Computed values

PBEsol gives the open step along [11-2] on the (111) surface of Ir in Fm-3m (unreconstructed, one layer high, from the vicinal (354) surface with terraces 10.8 Å wide) a reduction in step energy per period due to relaxation of 309 meV, a number of extra broken bonds per step period relative to the terraces (3.25 Å cutoff) of 4, a repeat distance along the step of 4.70 Å and a step height h of 2.21 Å.
PBEsol gives the step along [001] on the (110) surface of RuAl in Pm-3m (unreconstructed, one layer high, from the vicinal (430) surface with terraces 14.7 Å wide, second lowest-energy edge termination in PBEsol at midway chemical potentials, whose least coordinated atom is Ru with 8 neighbours, with 0.5 fewer Al atoms per period than the crystal and its terraces would have) a reduction in step energy per period due to relaxation of 191 meV, a number of extra broken bonds per step period relative to the terraces (3.09 Å cutoff) of 2, a repeat distance along the step of 2.98 Å and a step height h of 2.11 Å.
PBEsol predicts that B-steps, running along a close-packed direction with triangular microfacets, on the (111) surface of nickel disilicide (fluorite structure, unreconstructed, terrace ending in a whole Si-Ni-Si layer, one layer high, from the vicinal (110) surface with terraces 4.4 Å wide, third lowest-energy edge termination in PBEsol at midway chemical potentials, whose least coordinated atom is Si with 3 neighbours, with 1 more Si atom per period than the crystal and its terraces would have) has a reduction in step energy per period due to relaxation of 256 meV, a number of extra broken bonds per step period relative to the terraces (2.80 Å cutoff) of 5.33, a repeat distance along the step of 3.81 Å and a step height h of 3.11 Å.
PBEsol predicts that the step along [0001] on the (10-10) surface of Ru in P63/mmc (unreconstructed, terrace ending in a close pair of planes, one layer high, from the vicinal (3-1-20) surface with terraces 6.7 Å wide, lowest-energy edge termination in PBEsol, whose least coordinated atom is Ru with 7 neighbours) has a reduction in step energy per period due to relaxation of 50 meV, a number of extra broken bonds per step period relative to the terraces (3.15 Å cutoff) of 3, a repeat distance along the step of 4.24 Å and a step height h of 2.33 Å.